Computed values

Compound	Case	Method	Remark	Result
Mg_2 adsorbed on pristine β-Si3N4(0001)	energetically preferred flat adsorption geometry	r2SCAN+rVV10	the surface is metastable, as it has a lower form	shortest Mg-Mg distance within the cluster 3.58 Å; shortest distance to a surface N atom 2.07 Å; net Bader charge on the cluster 3.36 e; net Hirshfeld spin moment on the cluster 0.1 μB; adhesion energy against the free cluster frozen in this shape (positive if bound) 6.88 eV
a 3-atom Mg cluster on Ru(0001)	lowest flat-lying form	r2SCAN+rVV10	the program warned about an electronic state	shortest Mg-Mg distance within the cluster 3.14 Å; shortest distance to a surface Ru atom 2.60 Å; net Bader charge on the cluster 3.41 e; net Hirshfeld spin moment on the cluster 0.0 μB; adhesion energy against the free cluster frozen in this shape (positive if bound) 7.22 eV
4-atom Mg nanocluster on a bare rutile TiO2(110) support	lowest-energy 3D or upright configuration	r2SCAN+rVV10	depends on the slab's thickness	shortest Mg-Mg distance within the cluster 2.93 Å; shortest distance to a surface O atom 1.95 Å; net Bader charge on the cluster 3.66 e; net Hirshfeld spin moment on the cluster 0.0 μB; adhesion energy against the free cluster frozen in this shape (positive if bound) 7.75 eV
Mg_4 adsorbed on pristine β-Mo2N(001)	energetically preferred flat adsorption geometry	GGA-PBEsol	-	shortest Mg-Mg distance within the cluster 3.13 Å; shortest distance to a surface N atom 2.11 Å; net Bader charge on the cluster 3.98 e; net Hirshfeld spin moment on the cluster 0.0 μB; adhesion energy against the free cluster frozen in this shape (positive if bound) 7.95 eV